First-principles data

Task: estimate the r²SCAN+rVV10 result for the (001) surface plane of Bi₃O₂S₃ in No. 139 (S-terminated, with Bi beneath).
Answer: mean in-plane tensile surface stress 0.3 N/m